First-principles data

compound & case & theory & Rh-C distance in the transition state (breaking bond) [Å] & magnitude of the transition state's imaginary frequency (rigid slab) [cm-1] & net Bader charge on the adsorbate in the transition state [e] & zero-point correction to the forward barrier [eV] \\
\hline
Rh(CH2CHCH2)3* → Rh(CH2CHCH2)2* + CH2CHCH2* on CO-precovered Rh(211) (7.3 CO/nm²) & in-plane cell area 1.78 nm² & rev-vdW-DF2 & 2.39 & 52 & 0.27 & -0.02 \\